Simulation summary

HfSeHBr in R3m, no. 160, ultrathin sheet, 2 layers by r2SCAN+SOC (remark: doubtful) => electron affinity 5.24 eV
ScFe12 in Immm, no. 71, neutral vacancy on the Fe sublattice (site 2 of 3), 26-atom cell by vdW-DF2 => density of states within about 0.4 eV of the Fermi level 1.268 states/eV per atom, spin polarisation near the Fermi level -1.81 %, net spin moment of the cell 46.45 μB, largest spin moment on one atom 2.889 μB
ordered Cd0.2Zn0.8S in Imm2, no. 44 by GGA-PBEsol => hole mass (harmonic mean over directions) 0.396 m_e, shear modulus (Hill average) 30.18 GPa, Young's modulus (Hill average) 79.77 GPa, Poisson's ratio (Hill average) 0.322, longitudinal speed of sound in a polycrystal 5.113 km/s
CoNiAs in Pnma, no. 62, neutral As antisite on the Co site, 24-atom cell by GGA-PBEsol => mean outward shift of the defect site's first shell of neighbours 0.008 Å, largest shift of a host atom 0.997 Å